DFT results

Q: What does r2SCAN+rVV10 give for the band of the O-H stretch of weakly hydrogen-bonded OH bonded to Si (the lower in wavenumber of 2 such; 2 modes per cell) at the reacting site after the step O-H* + RuCpEt(CO)2 → O-Ru(C5H5)(CO)2* + C2H6 on α-cristobalite SiO2(101) with 4.9 single silanols per nm² (1.6 nm² cell) (remark: not checked against measurements; the product may have lower forms)?
A: The infrared intensity (per cell, field normal to the surface) is 22 km/mol.